Within DFT-LDA, rhombohedral Ir3 Zn4 [R-3m] is found to have an electronic density of states near the Fermi level (within about 0.2 eV) of 0.652 states/eV per atom.